Calculated properties

Formula & Space group & Theory & Shear modulus [GPa] & Young's modulus [GPa] \\
\hline
HfTi₂O & #65 & DFT (r2SCAN) & 107 & 263 \\
GaIr₂O₆ & #65 & DFT (r2SCAN) & 108 & 284 \\
HfZr2P & P42/n & DFT (r2SCAN) & 72 & 184 \\
TiSbTe & #129 & DFT (r2SCAN) & 32 & 84 \\
Cu₂Mn₃(AsO₄)₃ & #15 & r2SCAN+U & 36 & 99 \\
Hf₃TiC₂N₂ & #166 & DFT (r2SCAN) & 192 & 461 \\
ordered Mg₀.₅Zn₀.₅As & #12 & r2SCAN+rVV10 & 30 & 78 \\
RuIr2Sn7 & I4/mmm & DFT (r2SCAN) & 67 & 171 \\
SrSc₃₄O₅N₃₀ & #87 & DFT (r2SCAN) & 158 & 377 \\
Ti₉O₂N₈ & #12 & DFT (r2SCAN) & 162 & 398 \\
Ti13Se8S18 & P-3m1 & r2SCAN+rVV10 & 28 & 68 \\
Y₂UZrN₅H & #1 & DFT (r2SCAN) & 68 & 174 \\